| Compound | Space group | Theory | Remark | Energy of mixing from Ni6Zn2C and Co6Zn2C in the P4/mmm structure [meV/atom] |
|---|---|---|---|---|
| Co11NiZn4C2 (cobalt nickel zinc carbide) | I4mm, tetragonal | optPBE-vdW | doubtful: it includes the strain energy of another functional's geometry | 2.739 |
| Co4Ni2Zn2C (cobalt nickel zinc carbide) | P4/mmm, tetragonal | SevenNet-0 (machine-learned potential) | doubtful: the cell and its end members may not have kept one structure | 10.44 |